According to HSE, the Mg–Sn complex (Mg_C–Sn_C) in diamond (C) (charge -1, spin 1/2, about C1 symmetry, nucleus: C with 4 C at 1.45 to 1.55 Å, 4.37 Å from the atom with the most spin) has a principal ¹³C hyperfine value (smallest in size) of 18.1 MHz, a principal ¹³C hyperfine value (middle in size) of 18.1 MHz, a principal ¹³C hyperfine value (largest in size) of 22.4 MHz and a core-polarization part of the isotropic ¹³C hyperfine coupling of -0.65 MHz. According to HSE, the Mg–P complex (Mg_Si–P_C) in 4H-SiC (4H polytype, charge +2, spin 3/2, on the quasi-cubic site of C and the quasi-cubic site of Si, about C3v symmetry, nucleus: C with 3 Si at 1.85 to 1.89 Å and 1 Mg at 2.09 Å, with the most spin, mean of 3 alike) has a principal ¹³C hyperfine value (smallest in size) of -0.34 MHz, a principal ¹³C hyperfine value (middle in size) of -0.38 MHz, a principal ¹³C hyperfine value (largest in size) of 51.4 MHz and a core-polarization part of the isotropic ¹³C hyperfine coupling of -20.6 MHz. According to HSE, C on O's site next to C on O's site in HfO2 [Pca21] (charge -1, spin 1/2, on the O site with 4 Hf at a mean 2.18 Å and the O site with 4 Hf at a mean 2.18 Å, about C1 symmetry, nucleus: C with 1 C at 1.48 Å and 4 Hf at 2.18 to 2.52 Å, part of the defect and with the most spin) (remark: the electron may be partly the host's own) has a principal ¹³C hyperfine value (smallest in size) of -10.3 MHz, a principal ¹³C hyperfine value (middle in size) of -10.5 MHz, a principal ¹³C hyperfine value (largest in size) of 101 MHz and a core-polarization part of the isotropic ¹³C hyperfine coupling of -42.2 MHz. According to HSE, C on O's site next to Y on Zr's site in HfZrO4 [Pc] (polar orthorhombic phase, Hf and Zr in alternate (001) planes, charge +2, spin 1/2, on the O site with 2 Hf and 2 Zr at a mean 2.19 Å, about C1 symmetry, nucleus: C with 2 O at 1.38 to 1.39 Å, 1 Hf at 2.26 Å and 2 Zr at 2.34 to 2.75 Å, part of the defect and with the most spin) has a principal ¹³C hyperfine value (smallest in size) of 8.32 MHz, a principal ¹³C hyperfine value (middle in size) of 12.0 MHz, a principal ¹³C hyperfine value (largest in size) of 199 MHz and a core-polarization part of the isotropic ¹³C hyperfine coupling of -70.6 MHz. According to HSE, the C–C complex (C_O–C_O) in monoclinic Ga₂O₃ (charge +1, spin 1/2, on the O site with 3 Ga at a mean 1.91 Å and the O site with 3 Ga at a mean 1.91 Å, about Ci symmetry, nucleus: C with 1 C at 1.30 Å and 2 Ga at 1.97 to 2.13 Å, part of the defect and with the most spin, mean of 2 alike) has a principal ¹³C hyperfine value (smallest in size) of -28.4 MHz, a principal ¹³C hyperfine value (middle in size) of -29.8 MHz, a principal ¹³C hyperfine value (largest in size) of 43.4 MHz and a core-polarization part of the isotropic ¹³C hyperfine coupling of -25.2 MHz. According to HSE, the C–K complex (C_O–Kᵢ) in alpha-quartz SiO₂ (charge +1, spin 1, about C1 symmetry, nucleus: C with 2 Si at 1.82 Å and 1 K at 2.75 Å, part of the defect and with the most spin) has a principal ¹³C hyperfine value (smallest in size) of 18.9 MHz, a principal ¹³C hyperfine value (middle in size) of 129 MHz, a principal ¹³C hyperfine value (largest in size) of 131 MHz and a core-polarization part of the isotropic ¹³C hyperfine coupling of -83.1 MHz. According to HSE, the C–Ti complex (C_O–Ti_Zr) in monoclinic ZrO₂ [P2₁/c] (charge +1, spin 1/2, on the O site with 3 Zr at a mean 2.09 Å, about C1 symmetry, nucleus: C with 1 O at 1.37 Å, 1 Ti at 1.97 Å and 2 Zr at 2.39 to 2.69 Å, part of the defect and with the most spin) (remark: this charge is never the stable one) has a principal ¹³C hyperfine value (smallest in size) of 1.16 MHz, a principal ¹³C hyperfine value (middle in size) of 11.7 MHz, a principal ¹³C hyperfine value (largest in size) of 165 MHz and a core-polarization part of the isotropic ¹³C hyperfine coupling of -63.6 MHz. At the HSE level, the C–Hf complex (C_N–Hf_Al) in aluminum nitride (AlN) (charge -1, spin 1/2, about Cs symmetry, nucleus: C with 3 Al at 1.90 to 1.91 Å and 1 Hf at 2.05 Å, part of the defect, 2.05 Å from the atom with the most spin) (remark: rough, as it's sensitive to the k-mesh) shows a principal ¹³C hyperfine value (smallest in size) of 4.71 MHz, a principal ¹³C hyperfine value (middle in size) of 5.82 MHz, a principal ¹³C hyperfine value (largest in size) of 8.29 MHz and a core-polarization part of the isotropic ¹³C hyperfine coupling of 0.07 MHz.